Computed values

crystal & symmetry & theory & result \\
\hline
Mg$_{5}$YCa$_{2}$ & I4/mmm, #139 & r2SCAN meta-GGA & interband ε2 (0.5 eV) 60; interband ε2 (0.75 eV) 36; interband ε2 (1 eV) 31; interband ε2 (1.25 eV) 24; interband ε2 (1.5 eV) 21; interband ε2 (2 eV) 14 \\
Sr2Pt2Zn15 & R-3m & r2SCAN meta-GGA & colour CIELAB (L*) 86; colour CIELAB (a*) 0.00; colour CIELAB (b*) 4; colour CIELAB (C*) 4 \\